Task: estimate the rev-vdW-DF2//r2SCAN+rVV10 result for (cyclopentadienyl)tris(dimethylamido)hafnium adsorbed on a full inhibitor layer of butanoic acid (bound by nPrCOOH → C4H7O2* + ½ H2; 6.1 per nm²) on bare Cu(111) slab (slab cell with a surface area of 1.48 nm²) (remark: not checked against measurements).
Answer: non-dissociative adsorption energy (negative if bound) -0.48 eV